ferroelectric orthorhombic ZrO2, Mg in an interstitial position (Mg(i))
functional: r2SCAN with HSE06 band edges
remark: further charges may be stable
trap level Et − Ev (2+/+): 4.56 eV
trap depth Ec − Et (2+/+): 0.93 eV

LaV3O9 in P2_1/m, monoclinic, O self-interstitial (O(i))
functional: r2SCAN with HSE06 band edges
remark: further charges may be stable
trap level Et − Ev (2+/0): 1.07 eV
trap depth Ec − Et (2+/0): 3.13 eV
trap level Et − Ev (0/2-): 2.94 eV
trap depth Ec − Et (0/2-): 1.26 eV

Ga2GeTe in I-42d, tetragonal, Te-on-Ge antisite defect (TeGe)
functional: r2SCAN+rVV10 with HSE06 band edges
remark: further charges may be stable
trap level Et − Ev (2+/+): 1.12 eV
trap depth Ec − Et (2+/+): 0.01 eV
trap level Et − Ev (+/0): 1.13 eV
trap depth Ec − Et (+/0): 0.00 eV

zircon-type HoAsO4, Ho self-interstitial (Ho(i))
functional: HSE06
remark: 4f levels left out
trap level Et − Ev (3+/+): 3.03 eV
trap depth Ec − Et (3+/+): 3.04 eV
trap level Et − Ev (+/-): 4.45 eV
trap depth Ec − Et (+/-): 1.62 eV

m-HfO2, Ta–N defect pair (Ta(Hf)–N(i))
functional: r2SCAN
remark: Ta_Hf–N_i(-2) can rearrange into a lower defect; Ta_Hf–N_i can rearrange into a lower defect
trap level Et − Ev (0/2-): 2.64 eV
trap level Et − Ev (2-/3-): 4.56 eV

RbLiHfS3 in Cmcm, Co on Hf's site
functional: r2SCAN with HSE06 band edges
trap level Et − Ev (-/2-): 1.24 eV
trap depth Ec − Et (-/2-): 1.27 eV
trap level Et − Ev (2-/3-): 2.42 eV
trap depth Ec − Et (2-/3-): 0.10 eV

CsSm(CO3)2 in C2/c, monoclinic, Zr-for-Sm substitution (ZrSm)
functional: HSE06
remark: 4f levels left out
trap level Et − Ev (+/0): 4.30 eV
trap depth Ec − Et (+/0): 1.74 eV

Ta6O13(TeO3)2 in P6_3/m, hexagonal, Tm-for-Te substitution (TmTe)
functional: HSE06
remark: 4f levels left out
trap level Et − Ev (3+/+): 1.14 eV
trap depth Ec − Et (3+/+): 3.19 eV
trap level Et − Ev (+/-): 2.10 eV
trap depth Ec − Et (+/-): 2.23 eV

BaMg2Sb2 in P-3m1, trigonal, missing Ba atom (VBa)
functional: r2SCAN+rVV10 with HSE06 band edges
trap level Et − Ev (0/-): 0.03 eV
trap depth Ec − Et (0/-): 1.33 eV
trap level Et − Ev (-/2-): 0.12 eV
trap depth Ec − Et (-/2-): 1.24 eV

β-ZrNBr, missing Zr atom (VZr)
functional: HSE06
trap level Et − Ev (3-/4-): 1.54 eV
trap depth Ec − Et (3-/4-): 0.83 eV

BiBO3 in P2_1/c, monoclinic, Eu-for-Bi substitution (EuBi)
functional: HSE06
trap level Et − Ev (0/-): 2.73 eV
trap depth Ec − Et (0/-): 1.70 eV
trap level Et − Ev (-/2-): 4.06 eV
trap depth Ec − Et (-/2-): 0.37 eV

SrZn2(AsO4)2 in P21/c, Si on As's site, site 4e at 0.06 0.08 0.75
functional: HSE06
remark: further charges may be stable
trap level Et − Ev (+/0): 0.62 eV
trap depth Ec − Et (+/0): 4.46 eV
trap level Et − Ev (0/-): 1.34 eV
trap depth Ec − Et (0/-): 3.74 eV

SrCa4P8 in C2/m, monoclinic, Ge-for-P substitution (GeP), crystallographic site 4i, (x, y, z) = (0.45, 0, 0.34)
functional: r2SCAN with HSE06 band edges
remark: further charges may be stable
trap level Et − Ev (+/-): 0.15 eV
trap depth Ec − Et (+/-): 1.72 eV

half-Heusler TiPtGe in F-43m, cubic, Ga-for-Ge substitution (GaGe)
functional: r2SCAN with HSE06 band edges
trap level Et − Ev (0/-): 0.04 eV
trap depth Ec − Et (0/-): 1.58 eV

chalcopyrite BeGeAs2, Ni-for-Ge substitution (NiGe)
functional: r2SCAN with HSE06 band edges
trap level Et − Ev (0/-): 0.29 eV
trap depth Ec − Et (0/-): 1.01 eV
trap level Et − Ev (-/2-): 0.94 eV
trap depth Ec − Et (-/2-): 0.35 eV

Ca4TiN4 in P-1, triclinic, C-for-N substitution (CN), crystallographic site 2i, (x, y, z) = (0.12, 0.17, 0.57)
functional: r2SCAN with HSE06 band edges
trap level Et − Ev (+/0): 0.65 eV
trap depth Ec − Et (+/0): 1.83 eV
trap level Et − Ev (0/-): 1.36 eV
trap depth Ec − Et (0/-): 1.13 eV